According to HSE06, Mn_Hf in monoclinic hafnium(IV) oxide (charge +2, spin 5/2, about C1 symmetry, nucleus: O with 3 Hf at 2.14 to 2.20 Å, 2.92 Å from the atom with the most spin) has a net p spin on the atom (in its PAW sphere) of 0.636 electrons. According to HSE06, v_Ti in rutile (titanium(IV) oxide) (charge -3, spin 1/2, about C1 symmetry, nucleus: O with 2 Ti at 1.75 to 1.85 Å, 2.8 Å from the atom with the most spin) (remark: this charge is never the stable one) has a net p spin on the atom (in its PAW sphere) of 0.020 electrons. According to HSE06, a H_i-Zr_Si pair in alpha-quartz silicon(IV) oxide (charge 0, spin 1/2, about C1 symmetry, nucleus: O with 2 Si at 1.61 Å, 3.72 Å from the atom with the most spin) (remark: this charge is never the stable one) has a net p spin on the atom (in its PAW sphere) of 0.015 electrons. At the HSE06 level, C_O in sapphire (aluminum(III) oxide) (charge +3, spin 1/2, about C1 symmetry, nucleus: O with 4 Al at 1.84 to 1.97 Å, 2.61 Å from the atom with the most spin) shows a net p spin on the atom (in its PAW sphere) of 0.023 electrons. According to HSE06, Os_Ga in InGaZnO4 (indium gallium zinc oxide) (P2/m) (Ga and Zn ordered in rows, charge +2, spin 1/2, about Cs symmetry, nucleus: O with 1 Os at 1.98 Å and 3 In at 2.25 to 2.28 Å, 1.98 Å from the atom with the most spin) has a net p spin on the atom (in its PAW sphere) of 0.038 electrons. At the HSE06 level, an O_i-C_Si pair in beta-trisilicon tetranitride (charge -1, spin 1/2, about C1 symmetry, nucleus: N with 3 Si at 1.72 to 1.76 Å, 2.92 Å from the atom with the most spin) (remark: this charge is never the stable one) shows a net p spin on the atom (in its PAW sphere) of 0.035 electrons. At the HSE06 level, Si_Hf in HfSiO4 (hafnium(IV) silicate) (I4_1/amd) (charge +1, spin 1/2, about C1 symmetry, nucleus: O with 1 Si at 1.63 Å and 2 Hf at 2.13 to 2.23 Å, 2.67 Å from the atom with the most spin) (remark: a lower, rearranged state exists) shows a net p spin on the atom (in its PAW sphere) of 0.036 electrons. According to HSE06, a v_Zn-In_Zn pair in zincite (zinc monoxide) (charge 0, spin 1/2, about C1 symmetry, nucleus: O with 3 Zn at 2.00 to 2.01 Å, with the most spin) has a net p spin on the atom (in its PAW sphere) of 0.686 electrons. At the HSE06 level, a H_i-v_Ga pair in monoclinic gallium sesquioxide (charge -1, spin 1/2, on the Ga site with 4 O at a mean 1.84 Å, about Cs symmetry, nucleus: O with 2 Ga at 1.98 Å, with the most spin) shows a net p spin on the atom (in its PAW sphere) of 0.733 electrons. According to HSE06, a v_N-v_B pair in c-boron nitride (charge +2, spin 1, about C3v symmetry, nucleus: N with 4 B at 1.56 to 1.58 Å, 2.47 Å from the atom with the most spin, mean of 3 alike) has a net p spin on the atom (in its PAW sphere) of 0.024 electrons. According to HSE06, a vacancy of Y in cubic Y2O3 (Ia-3) (charge +2, spin 3/2, on the Y site with 6 O at a mean 2.28 Å, about C2 symmetry, nucleus: O with 3 Y at 2.28 to 2.40 Å, with the most spin, mean of 2 alike) (remark: the state is in doubt; the ground state is unsure) has a net p spin on the atom (in its PAW sphere) of 0.694 electrons. At the HSE06 level, N on O's site in MgO (Fm-3m) (charge +1, spin 1, about D3d symmetry, nucleus: O with 6 Mg at 2.10 to 2.15 Å, 2.92 Å from the atom with the most spin, mean of 6 alike) shows a net p spin on the atom (in its PAW sphere) of 0.048 electrons. According to HSE06, a v_N-C_N pair in sinoite (disilicon dinitride oxide) (charge -1, spin 1/2, about C1 symmetry, nucleus: N with 3 Si at 1.70 to 1.77 Å, 4.47 Å from the atom with the most spin) has a net p spin on the atom (in its PAW sphere) of 0.034 electrons. At the HSE06 level, a H_i-v_O pair in hexagonal germanium(IV) oxide (charge 0, spin 1/2, about C1 symmetry, nucleus: O with 2 Ge at 1.73 to 1.79 Å, 1.79 Å from the atom with the most spin) (remark: this charge is never the stable one) shows a net p spin on the atom (in its PAW sphere) of 0.060 electrons. According to HSE06, interstitial O in wurtzite AlN (P63mc) (charge -1, spin 1/2, about Cs symmetry, nucleus: N with 4 Al at 1.84 to 1.96 Å, 2.41 Å from the atom with the most spin) (remark: this charge is never the stable one) has a net p spin on the atom (in its PAW sphere) of 0.074 electrons. At the HSE06 level, Ti_i in wurtzite gallium mononitride (charge +3, spin 1/2, about Cs symmetry, nucleus: N with 1 Ti at 1.83 Å and 3 Ga at 1.98 to 2.05 Å, 1.83 Å from the atom with the most spin) shows a net p spin on the atom (in its PAW sphere) of -0.029 electrons. At the HSE06 level, Al_Zr in baddeleyite (zirconium(IV) oxide) (charge 0, spin 1/2, about C1 symmetry, nucleus: O with 1 Al at 2.11 Å and 2 Zr at 2.32 to 2.34 Å, with the most spin) (remark: a lower, rearranged state exists) shows a net p spin on the atom (in its PAW sphere) of 0.703 electrons.